1. Hf3SnS8 in P2/m, two-dimensional (2D) nanosheet, 1 layer thick: rev-vdW-DF2 CBM depth below vacuum 5.8 eV
2. Ge2Si3 in C2/c, (001) surface, 9.3 Å film, hydrogen-capped: DFT (r2SCAN) CBM depth below vacuum 3.4 eV